Relaxed structures from a DFT study of In at the coincidence interface of Ru(0001) with Al-terminated α-Al2O3(0001)

They can include metastable forms and reference structures, such as a clean host or a free molecule. Learned potentials proposed many of the starting structures, and made any amorphous part.

A slab (Al32InO48Ru83), relaxed in r2SCAN with the first 28 atoms held:
164
Lattice="8.113 4.684 0 -8.113 4.684 0 0 0 35.43" pbc="T T F"
O 1.324 0.843 13.208
O 0.068 3.117 13.208
O 2.665 3.068 13.208
O -2.732 3.185 13.208
O 5.381 3.185 13.208
O -1.392 5.41 13.208
O 6.721 5.41 13.208
O -3.989 5.459 13.208
O 1.324 5.527 13.208
O 4.124 5.459 13.208
O 0.068 7.801 13.208
O 2.665 7.752 13.208
Al -1.352 2.343 13.822
Al -5.409 4.685 13.822
Al 2.704 4.685 13.822
Al -1.352 7.027 13.822
Ru 0.008 1.559 16.278
Ru 2.703 1.57 16.278
Ru -4.049 3.901 16.278
Ru -1.353 3.912 16.278
Ru 1.346 3.899 16.278
Ru 4.064 3.901 16.278
Ru 6.76 3.912 16.278
Ru -2.711 6.241 16.278
Ru 0.008 6.243 16.278
Ru 5.402 6.241 16.278
Ru 2.703 6.254 16.278
Ru 1.346 8.583 16.278
Al 0 0.001 6.501
Al -4.056 2.343 6.501
Al 4.057 2.343 6.501
Al 0 4.685 6.501
O 2.595 1.543 6.692
O 0.039 1.667 6.692
O 1.423 3.818 6.692
O -1.462 3.885 6.692
O 6.651 3.885 6.692
O -4.018 4.009 6.692
O 4.095 4.009 6.692
O -2.633 6.16 6.692
O 2.595 6.228 6.692
O 5.48 6.16 6.692
O 0.039 6.351 6.692
O 1.423 8.502 6.692
Al -1.352 2.343 7.596
Al -5.409 4.685 7.596
Al 2.704 4.685 7.596
Al -1.352 7.027 7.596
Al 1.352 2.343 7.854
Al -2.704 4.685 7.854
Al 5.409 4.685 7.854
Al 1.352 7.027 7.854
O -1.35 0.883 8.86
O -2.617 3.071 8.86
O -0.089 3.074 8.86
O -5.407 3.225 8.86
O 2.706 3.225 8.86
O -6.673 5.413 8.86
O -4.146 5.416 8.86
O 1.44 5.413 8.86
O 3.967 5.416 8.86
O -1.35 5.567 8.86
O -2.617 7.755 8.86
O -0.089 7.758 8.86
Al 0 0.001 9.742
Al -4.056 2.343 9.742
Al 4.057 2.343 9.742
Al 0 4.685 9.742
Al -1.352 2.343 10.195
Al -5.409 4.685 10.195
Al 2.704 4.685 10.195
Al -1.352 7.027 10.195
O 0.01 1.455 11.06
O 2.792 1.625 11.06
O -4.046 3.797 11.06
O 4.067 3.797 11.06
O 1.254 3.949 11.059
O -1.264 3.967 11.059
O 6.849 3.967 11.06
O 0.01 6.139 11.06
O -2.802 6.291 11.059
O 2.792 6.309 11.059
O 5.311 6.291 11.06
O 1.254 8.633 11.059
Al 1.352 2.343 12.045
Al -2.704 4.685 12.044
Al 5.409 4.684 12.045
Al 1.353 7.027 12.045
Al 0 0.001 12.316
Al -4.057 2.343 12.316
Al 4.057 2.343 12.316
Al 0 4.684 12.316
Ru 0 0.002 18.339
Ru -4.055 2.342 18.331
Ru -1.354 2.342 18.302
Ru 1.352 2.343 18.33
Ru 4.054 2.342 18.331
Ru -5.41 4.686 18.302
Ru -2.705 4.686 18.338
Ru 0 4.688 18.331
Ru 2.704 4.685 18.31
Ru 5.409 4.686 18.33
Ru -1.352 7.027 18.302
Ru 1.351 7.028 18.33
Ru -0.002 1.564 20.465
Ru 2.7 1.563 20.47
Ru -4.059 3.903 20.461
Ru -1.354 3.906 20.461
Ru 1.347 3.904 20.46
Ru 4.055 3.903 20.46
Ru 6.756 3.904 20.466
Ru -2.709 6.247 20.461
Ru -0.002 6.248 20.47
Ru 2.703 6.248 20.46
Ru 5.407 6.244 20.47
Ru 1.351 8.587 20.465
Ru -0.004 0.002 22.627
Ru -4.059 2.343 22.608
Ru 4.052 2.343 22.608
Ru -1.362 2.35 22.594
Ru 1.355 2.351 22.599
Ru -5.404 4.688 22.595
Ru -2.708 4.686 22.602
Ru -0.004 4.687 22.608
Ru 2.7 4.686 22.598
Ru 5.395 4.688 22.598
Ru -1.358 7.018 22.595
Ru 1.352 7.019 22.598
Ru -0.004 1.592 24.689
Ru -6.74 3.891 24.689
Ru -4.059 3.901 24.742
Ru -1.355 3.909 24.742
Ru 1.346 3.91 24.742
Ru 4.049 3.902 24.742
Ru 6.73 3.891 24.689
Ru -2.713 6.247 24.742
Ru 2.704 6.247 24.742
Ru -2.706 1.563 24.751
Ru 2.698 1.562 24.751
Ru -0.004 6.25 24.75
In -0.003 0.004 26.927
Ru -4.063 2.347 26.901
Ru 4.055 2.347 26.903
Ru -1.384 2.39 26.904
Ru 1.378 2.39 26.905
Ru -5.358 4.691 26.903
Ru -2.707 4.687 26.898
Ru -0.003 4.684 26.901
Ru 2.701 4.688 26.896
Ru 5.353 4.69 26.905
Ru -1.379 6.983 26.903
Ru 1.373 6.982 26.905
Ru -2.704 1.562 28.933
Ru 2.696 1.562 28.933
Ru -0.004 6.254 28.933
Ru -0.003 1.686 29.043
Ru -6.66 3.846 29.042
Ru 6.653 3.848 29.042
Ru -4.075 3.888 28.959
Ru -1.332 3.903 28.96
Ru 1.325 3.903 28.959
Ru 4.069 3.889 28.959
Ru -2.716 6.272 28.959
Ru 2.709 6.271 28.96
